Calculated properties

compound	symmetry	case	method	remark	top zone-centre optical mode [1/cm]
antifluorite Mg$_{2}$C	-	+3% (001) biaxial strain	r²SCAN+D4	without LO-TO splitting	387
ordered Mg$_{0.75}$Zn$_{0.25}$O	P-6m2, hexagonal	at 3 GPa	PBEsol	without LO-TO splitting	584
intermetallic BaMg$_{3}$La$_{2}$	P4/mmm, tetragonal	under uniaxial strain of -3% in the [110] direction	HSE06	without LO-TO splitting	208
cesium indium bromide CsInBr$_{2}$	R-3m, rhombohedral	-	r2SCAN	without LO-TO splitting	87
ordered Ge$_{0.2}$Si$_{0.8}$	I-4m2, tetragonal	-	r2SCAN	without LO-TO splitting	503
LiZrCu4	F-43m	-	r2SCAN	without LO-TO splitting	356
intermetallic Mo$_{2}$Al	I4/mmm, tetragonal	-	PBEsol	without LO-TO splitting	340
intermetallic Ru$_{5}$Cu	P-6m2, hexagonal	-	MACE-MPA-0 (machine-learned potential)	without LO-TO splitting	224